First-principles data

rock-salt niobium carbide, Sn at the Nb position, substitution level 1/16 | DFT (PBEsol) | density of states within about 0.4 eV of the Fermi level: 0.368 states/eV per atom
In2NAs [P3m1] | PBE+D3(BJ) | density of states within about 0.4 eV of the Fermi level: 0.185 states/eV per atom